DFT results

the gas-phase reaction WCl2(NH2)4 → WCl2(NH2)3 + NH2 | PBE0-D3(BJ) (remark: not checked against measurements) | bond dissociation enthalpy, ΔH_298: 188.6 kJ mol⁻¹ | ΔS_rxn at 298 K and 1 bar: 164 J/(mol K)
Al7BN8 (Cm, No. 8), substitutional Mo impurity at the B site (Mo_B), an ordered alloy | r2SCAN | Bader charge of the Mo atom in charge state +3: 2.35 e | Bader charge of the Mo atom in charge state +2: 2.12 e | Bader charge of the Mo atom in charge state +1: 1.86 e | Bader charge of the Mo atom in charge state -1: 1.16 e
WOCl4 adsorbed on bare Si(100), with buckled dimers (p(2×2)), coverage 0.85 per nm², reacted: split into WOCl2 (on Si) and 2 × Cl (on Si), 2 W-Cl bonds opened | rev-vdW-DF2//r2SCAN+rVV10 (remark: the same calculation in r2SCAN+rVV10 missed its lab check; other products may be lower) | energy of reactive adsorption from the gas phase, negative for exothermic adsorption: -3.84 eV
O diffusion along the Σ13 (431)[-111] symmetric tilt grain boundary in bcc Mo | PBEsol (remark: the same calculation in r2SCAN missed its lab check) | interstitial O migration energy along [-111]: 0.81 eV | interstitial O migration energy along [2-57]: 1.47 eV
W (110), bare, reaction [C2H5O]* + HfI4 → I* + [C2H5O]HfI3 at a full inhibitor layer of ethanol (bound by EtOH → C2H5O* + ½ H2; 6.7 per nm²), 1.48 nm² cell, gas at 10 Pa | transition-state theory on optB88-vdW//r2SCAN+rVV10 (remark: not checked against measurements; a lower path may exist; from a constrained structure, not a true saddle; the separated products may be too high; with estimated vibrations) | log10 of the site-normalized net reaction rate in s⁻¹ at 150 °C, with competing channels neglected: -4.6 | log10 of the site-normalized net reaction rate in s⁻¹ at 250 °C, with competing channels neglected: -4.1 | log10 of the site-normalized net reaction rate in s⁻¹ at 350 °C, with competing channels neglected: -3.7
α-quartz silica (P3221, No. 154), substitutional C impurity at the Si site next to a H interstitial defect (C_Si–H_i), charge 0, spin 1/2, about C1 symmetry, nucleus: O with 1 C at 1.33 Å and 1 Si at 1.60 Å, 1.33 Å from the atom with the most spin | PBEsol on HSE06 geometries (remark: this charge is never the stable one) | Fermi contact hyperfine coupling a_iso of ¹⁷O: -56.6 MHz | ¹⁷O dipolar hyperfine coupling T (A∥ = a_iso + 2T): -15.4 MHz | ¹⁷O quadrupolar coupling constant C_Q: -9.79 MHz | Voronoi spin population of the atom: 0.099 electrons
Nb (niobium), Nb vacancy diffusion, path: a nearest-neighbour hop | PBEsol (remark: this method makes the host too soft in shear; an unconfirmed saddle; this method missed its lab check) | biaxial strain sensitivity of the activation energy for migration, (110) plane, tension positive, signed minimum over orientations: -72 meV/% | dE_m/dε for in-plane biaxial strain, (110) plane (ε > 0 in tension, max. over orientations): 74 meV/% | slope of the hopping barrier versus tensile strain for uniaxial loading along [100]: 0 meV/%
β-ZrF4(100) + 1 ZrF4 unit, ligand transfer F* + Hhfac → hfac* + HF, which hands hfac to the added Zr atom (originally bonded to 6 F), 1.54 nm² cell | r2SCAN+rVV10 (remark: the saddle may be that of another motion) | oxygen-zirconium distance in the transition-state geometry, for the bond that forms: 1.97 Å | hydrogen-fluorine distance in the transition-state geometry, for the bond that forms: 0.94 Å | r(H-O) at the TS, bond broken: 2.88 Å | r(F-Zr) at the TS, bond broken: 2.37 Å | lower bound on the magnitude of the transition-state imaginary frequency: 173 cm^-1
Al3Ti (titanium trialuminide) (I4/mmm, No. 139), stoichiometric crystal, D022 structure | PBEsol + transition-state theory with r2SCAN vibrations (remark: the same calculation in r2SCAN missed its lab check on diffusion in compounds) | E_a(Ti, ⊥ c, 300 °C) for net transport, non-tracer: 4.19 eV | lg(D_⊥c/(cm²/s)) of Ti, net-transport non-tracer diffusivity, T = 100 °C: -56.6 | lg(D_⊥c/(cm²/s)) of Ti, net-transport non-tracer diffusivity, T = 300 °C: -36.8 | lg(D_⊥c/(cm²/s)) of Ti, net-transport non-tracer diffusivity, T = 400 °C: -31.4
adsorbed W atom on an isolated WSe2 monolayer (2H polytype) with both in-plane lattice constants expanded by 2% | r2SCAN+rVV10 (remark: the same atoms are lower as another defect; not checked against measurements) | E_f(q = 0), μ_W = μ(bcc W): 5.93 eV | defect formation energy in the neutral charge state, W-rich limit: 5.93 eV | defect formation energy in the neutral charge state, Se-rich limit: 7.52 eV
the gas-phase dissociative ionization e⁻ + WOCl4(PMe3) → WCl4(PMe3)⁺ + O + 2 e⁻ | PBE0-D3(BJ)//ωB97X-D3(BJ) (remark: not checked against measurements) | 0 K thermochemical threshold energy: 12.64 eV
C (Fd-3m), Be on C's site, in its lowest form at each charge | HSE06 (remark: the spin is unsure) | thermodynamic transition level ε(0/-1) relative to the valence band maximum at a hydrostatic volumetric strain of -1.5%: 1.049 eV | thermodynamic transition level ε(0/-1) relative to the valence band maximum at a hydrostatic volumetric strain of +1.5%: 1.062 eV | charge transition level ε(0/-1) relative to the VBM at -2% biaxial strain in the (001) plane, most favorable defect orientation: 0.976 eV | charge transition level ε(0/-1) relative to the VBM at +2% biaxial strain in the (001) plane, most favorable defect orientation: 0.871 eV | (0/-1) charge transition level above the VBM at -1% strain under uniaxial stress along [110], most favorable defect orientation: 0.997 eV | (0/-1) charge transition level above the VBM at +1% strain under uniaxial stress along [110], most favorable defect orientation: 1.028 eV